DFT results

At the r2SCAN meta-GGA level, Ti₈CO₄ (P4̄m2, tetragonal) shows a Ti 3d orbital occupancy per atom of 2.8, a centroid of the occupied Ti 3d PDOS (EF = 0) of -2.24 eV, a C 2p orbital occupancy per atom of 3.4, a centroid of the occupied C 2p PDOS (EF = 0) of -4.02 eV, an O 2p orbital occupancy per atom of 4.9 and a centroid of the occupied O 2p PDOS (EF = 0) of -7.63 eV.
According to r2SCAN meta-GGA, FePdSb4 (P2/m) has a Sb 5p orbital occupancy per atom of 3.3 and a centroid of the occupied Sb 5p PDOS (EF = 0) of -3.28 eV.
At the r2SCAN meta-GGA level, AgSnNb₂S₄ (P3̄m1, trigonal) shows an Ag 4d orbital occupancy per atom of 9.8, a centroid of the occupied Ag 4d PDOS (EF = 0) of -4.79 eV, a Sn 5s orbital occupancy per atom of 1.7, a centroid of the occupied Sn 5s PDOS (EF = 0) of -6.58 eV, a Sn 5p orbital occupancy per atom of 2.1 and a centroid of the occupied Sn 5p PDOS (EF = 0) of -3.55 eV.
At the r²SCAN+rVV10 level, SrCe₂PuAs₄ (P2/m, monoclinic) shows an As 4s orbital occupancy per atom of 1.5, a centroid of the occupied As 4s PDOS (EF = 0) of -9.89 eV, an As 4p orbital occupancy per atom of 3.9 and a centroid of the occupied As 4p PDOS (EF = 0) of -1.86 eV.
At the r2SCAN meta-GGA level, Nb₄GaAlC₂ (P6̄m2, hexagonal) shows an Al 3p orbital occupancy per atom of 2.1, a centroid of the occupied Al 3p PDOS (EF = 0) of -2.99 eV, a C 2p orbital occupancy per atom of 3.1 and a centroid of the occupied C 2p PDOS (EF = 0) of -4.73 eV.
At the r2SCAN meta-GGA level, La2TaO4Cl3 (Pmmn) shows a La 5d orbital occupancy per atom of 1.1, an occupied La 5d band centre relative to the VBM of -2.39 eV, a La 4f orbital occupancy per atom of 0.2, an occupied La 4f band centre relative to the VBM of -1.53 eV, a Ta 5d orbital occupancy per atom of 2.3 and an occupied Ta 5d band centre relative to the VBM of -3.34 eV.
According to r2SCAN meta-GGA, La6Fe2Au (Immm) has a La 5d orbital occupancy per atom of 2.3, a centroid of the occupied La 5d PDOS (EF = 0) of -1.36 eV, a La 4f orbital occupancy per atom of 0.1, a centroid of the occupied La 4f PDOS (EF = 0) of -1.12 eV, a Fe 3d orbital occupancy per atom of 6.7 and a centroid of the occupied Fe 3d PDOS (EF = 0) of -2.35 eV.
According to r²SCAN+rVV10, FrBr (Fm3̄m, cubic) has a Br 4p orbital occupancy per atom of 5.8 and an occupied Br 4p band centre relative to the VBM of -0.30 eV.
At the r2SCAN meta-GGA level, Ba₂PdScO₆ (Fm3̄m, cubic) shows a Ba 5p orbital occupancy per atom of 5.9, a centroid of the occupied Ba 5p PDOS (EF = 0) of -10.24 eV, a Pd 4d orbital occupancy per atom of 7.7, a centroid of the occupied Pd 4d PDOS (EF = 0) of -4.37 eV, a Sc 3d orbital occupancy per atom of 1.3 and a centroid of the occupied Sc 3d PDOS (EF = 0) of -2.60 eV.
According to r2SCAN meta-GGA, La₂IrGa₂ (C2/m, monoclinic) has a La 5d orbital occupancy per atom of 2.1, a centroid of the occupied La 5d PDOS (EF = 0) of -2.23 eV, a La 4f orbital occupancy per atom of 0.2, a centroid of the occupied La 4f PDOS (EF = 0) of -1.65 eV, an Ir 5d orbital occupancy per atom of 8.0 and a centroid of the occupied Ir 5d PDOS (EF = 0) of -2.68 eV.
According to r²SCAN+U, CaV₃(P₂O₇)₂ (P2₁/c, monoclinic) has a V 3d orbital occupancy per atom of 3.5, an occupied V 3d band centre relative to the VBM of -0.86 eV, a P 3p orbital occupancy per atom of 1.0, an occupied P 3p band centre relative to the VBM of -7.98 eV, an O 2p orbital occupancy per atom of 4.9 and an occupied O 2p band centre relative to the VBM of -5.84 eV.
According to r²SCAN+U, MnCrV₄O₁₂ (P1, triclinic) has an O 2p orbital occupancy per atom of 4.8 and an occupied O 2p band centre relative to the VBM of -4.80 eV.
At the r2SCAN meta-GGA level, TlAgSnS₃ (Pnma, orthorhombic) shows a Tl 6s orbital occupancy per atom of 1.9, an occupied Tl 6s band centre relative to the VBM of -4.68 eV, a Tl 6p orbital occupancy per atom of 1.0, an Ag 4d orbital occupancy per atom of 9.8, an occupied Ag 4d band centre relative to the VBM of -3.57 eV and a Sn 5s orbital occupancy per atom of 1.2.
According to r2SCAN meta-GGA, K₂CaCeO₄ (P2/m, monoclinic) has an O 2p orbital occupancy per atom of 5.0 and an occupied O 2p band centre relative to the VBM of -1.20 eV.
According to r2SCAN meta-GGA, Zr4CSb2N (P-3m1) has a Zr 4d orbital occupancy per atom of 2.9, a centroid of the occupied Zr 4d PDOS (EF = 0) of -2.84 eV, a C 2p orbital occupancy per atom of 3.3, a centroid of the occupied C 2p PDOS (EF = 0) of -3.25 eV, a Sb 5s orbital occupancy per atom of 1.6 and a centroid of the occupied Sb 5s PDOS (EF = 0) of -9.87 eV.
According to r²SCAN+rVV10, SrCaSn₂As₂ (P4mm, tetragonal) has a Sn 5s orbital occupancy per atom of 1.5, a centroid of the occupied Sn 5s PDOS (EF = 0) of -7.25 eV, a Sn 5p orbital occupancy per atom of 2.5, an As 4s orbital occupancy per atom of 1.7, a centroid of the occupied As 4s PDOS (EF = 0) of -10.37 eV and an As 4p orbital occupancy per atom of 4.4.
At the r2SCAN meta-GGA level, Mg₆Pd₁₀Ag (P3̄1m, trigonal) shows a Pd 4d orbital occupancy per atom of 9.6, a centroid of the occupied Pd 4d PDOS (EF = 0) of -2.78 eV, an Ag 4d orbital occupancy per atom of 9.9 and a centroid of the occupied Ag 4d PDOS (EF = 0) of -4.84 eV.
According to r²SCAN+U+rVV10, MnIn₂SnBr₆ (P2₁/c, monoclinic) has a Mn 3d orbital occupancy per atom of 5.2, an occupied Mn 3d band centre relative to the VBM of -3.98 eV, an In 5s orbital occupancy per atom of 2.0, an occupied In 5s band centre relative to the VBM of -2.30 eV, an In 5p orbital occupancy per atom of 0.8 and a Sn 5s orbital occupancy per atom of 1.9.
At the r2SCAN meta-GGA level, MgNb2Pd9 (P4/mmm) shows a Nb 4d orbital occupancy per atom of 4.0, a centroid of the occupied Nb 4d PDOS (EF = 0) of -3.72 eV, a Pd 4d orbital occupancy per atom of 9.3 and a centroid of the occupied Pd 4d PDOS (EF = 0) of -3.69 eV.
According to r²SCAN+rVV10, Nb₃SiTe₆ (Pnma, orthorhombic) has a Nb 4d orbital occupancy per atom of 4.4, a centroid of the occupied Nb 4d PDOS (EF = 0) of -2.22 eV, a Si 3p orbital occupancy per atom of 2.7, a Te 5s orbital occupancy per atom of 1.8, a centroid of the occupied Te 5s PDOS (EF = 0) of -11.14 eV and a Te 5p orbital occupancy per atom of 4.1.
According to r2SCAN meta-GGA, ScTiSbO6 (P-31c) has a Sb 5p orbital occupancy per atom of 1.0, an occupied Sb 5p band centre relative to the VBM of -4.47 eV, an O 2p orbital occupancy per atom of 5.0 and an occupied O 2p band centre relative to the VBM of -2.18 eV.
According to r2SCAN meta-GGA, FePt₈Ga₂ (C2/m, monoclinic) has a Fe 3d orbital occupancy per atom of 6.4, a centroid of the occupied Fe 3d PDOS (EF = 0) of -3.90 eV, a Pt 5d orbital occupancy per atom of 9.0, a centroid of the occupied Pt 5d PDOS (EF = 0) of -3.46 eV, a Ga 4s orbital occupancy per atom of 1.1 and a centroid of the occupied Ga 4s PDOS (EF = 0) of -7.84 eV.
According to r2SCAN meta-GGA, Sr₄Pd₂Al₃ (C2/m, monoclinic) has a Pd 4d orbital occupancy per atom of 9.5, a centroid of the occupied Pd 4d PDOS (EF = 0) of -3.48 eV, an Al 3p orbital occupancy per atom of 2.7 and a centroid of the occupied Al 3p PDOS (EF = 0) of -2.07 eV.
According to r²SCAN+U, Cr₂Ti₃Sb(PO₄)₆ (P1, triclinic) has a Cr 3d orbital occupancy per atom of 4.3, an occupied Cr 3d band centre relative to the VBM of -1.90 eV, a Ti 3d orbital occupancy per atom of 1.9, an occupied Ti 3d band centre relative to the VBM of -5.33 eV, a Sb 5s orbital occupancy per atom of 1.7 and an occupied Sb 5s band centre relative to the VBM of -6.53 eV.